DFT results

AgMgNaS4Sn (No. 82); DFT (r2SCAN); static relative permittivity: 7
Ag2CdS2Te2V (No. 42); hybrid DFT (HSE06) (remark: without LO-TO splitting); top zone-centre optical mode: 416 cm-1